DFT results

Task: estimate the HSE06 ΔSCF on r2SCAN geometries result for an O atom (neighbours Ga at 1.81 Å (which has 4 O), Zn at 2.05 Å (4 O), In at 2.14 Å (6 O)) in non-crystalline In–Ga–Zn oxide with [In]:[Ga]:[Zn] = 4:2:3 (defect-free, quenched sample 4) (remark: not checked against measurements; a learned potential made the glass).
Answer: XPS chemical shift ΔE_b of the O 1s level relative to its mean in the defect-free film -0.24 eV

Task: estimate the optB88-vdW//rev-vdW-DF2 result for the loss of one H atom from adsorbed AlH₂F to the Al/Co-terminated CoAl(110) surface, leaving AlHF* and H* (remark: this method puts whole depositions too far uphill).
Answer: Δ_rE for separately adsorbed species -0.19 eV

Task: estimate the r2SCAN+rVV10//rev-vdW-DF2 result for CH₂CH₂I/W(110) (remark: the same calculation in rev-vdW-DF2 missed its lab check; some starts fell apart, so it may be short-lived).
Answer: formation energy referenced to gas-phase CH₄, HI and H₂ -0.06 eV

Q: What does BEEF-vdW on rev-vdW-DF2 geometries give for an ordered monolayer of the amine C6H7N (R-NH2 → RNH2*, R = phenyl) on bare α-Al2O3(0001) (5.11 molecules per nm², 2 per cell) (remark: this kind of calculation missed its lab check; such changes were mostly too negative)?
A: The ΔWF upon coating (vacuum-level offset, band bending not included) is -3.20 eV.

Q: What does a collision-limit estimate on CCSD(T)//PBE0-D3(BJ) give for the gas-phase reaction GeMe(OH)3 → Ge(OH)3 + Me (remark: not checked against measurements)?
A: The upper bound on log10(k∞/s⁻¹) at 200 °C is -20.0, the upper bound on log10(k∞/s⁻¹) at 300 °C is -13.2 and the upper bound on log10(k∞/s⁻¹) at 400 °C is -8.5.

Q: What does TASK give for D022 HfAl₃ (D022 structure) (remark: not checked against measurements)?
A: The Sharvin conductance per unit area through the (001) plane is 0.472 ×10¹⁵ S/m², the Sharvin conductance per unit area through the (100) plane is 0.516 ×10¹⁵ S/m², the Sharvin conductance per unit area through the (110) plane is 0.463 ×10¹⁵ S/m², the Sharvin conductance per unit area through the (101) plane is 0.511 ×10¹⁵ S/m², the Sharvin conductance per unit area through the (111) plane is 0.471 ×10¹⁵ S/m² and the mean ballistic G/A, averaged over all planes is 0.491 ×10¹⁵ S/m².

Q: What does harmonic transition-state theory on optB88-vdW//rev-vdW-DF2 give for the reaction Co(tmeda)Cl2* + SiI3* → Co(tmeda)Cl* + SiClI3* on Co/Si-terminated CoSi(100) (tmeda: tetramethylethylenediamine) (remark: the same calculation in rev-vdW-DF2 missed its lab check on barriers; an adsorbate has partly split; close to its periodic image, so may depend on the cell's size; the barrier may be too low, as DFT didn't follow the whole path; the barrier may be far too high, as the path may not begin at the reactant's lowest pose)?
A: The lg(k_rev/s⁻¹) at 300 °C, site-normalised, unit coverages is 2.4.

Task: estimate the rev-vdW-DF2//r2SCAN+rVV10 result for SiH2(NHtBu)2 adsorbed on amorphous SiO2 with 4.1 Si-CH3 per nm² (coverage 0.69 per nm², intact) (remark: not checked against measurements; one small patch, and a learned potential made the glass).
Answer: E_slab+ads − E_slab − E_ads,free -0.63 eV

Q: What does B2GP-PLYP-D3(BJ)//ωB97X-D3(BJ) give for the gas-phase dissociation GeMe3(OSiH3) → GeMe3 + SiH3O (remark: not checked against measurements)?
A: The D_0 is 4.92 eV.

Q: What does r2SCAN+rVV10 give for pentakis(dimethylamido)tantalum adsorbed on amorphous HfO2 with 6.7 OH per nm² (1.19 nm² cell) (remark: a lower, reacted state exists; one patch of a glass that a learned potential made)?
A: The closest approach of the molecule's Ta to any surface O atom is 2.27 angstrom, the closest approach of the molecule's N to any surface H atom is 1.62 angstrom, the Δd_max(Ta–N)/d_0 upon adsorption is 6 % and the net QTAIM (Bader) charge of the adsorbed species is 0.04 e.

Q: What does ωB97X-D3(BJ) give for the transition state of the gas-phase protolysis Pt(MeCp)(CH3)3 + CH3OH → Pt(CH3O)(CH3)3 + MeCpH (singlet path; MeCpH: 1-methylcyclopentadiene)?
A: The unsigned imaginary frequency ν_i is 546 1/cm and the Hirshfeld partial charge summed over the first reactant's atoms is 0.18 e.

Q: What does r2SCAN meta-GGA give for an O atom (bonded to 3 In at 2.08 to 2.17 Å) in amorphous oxide of In and Zn in the atomic ratio 1:5 (defect-free, quenched sample 1) (remark: such values missed their lab check; a learned potential made the glass)?
A: The ¹⁷O quadrupolar coupling constant C_Q is 3.40 MHz and the EFG tensor asymmetry is 0.51.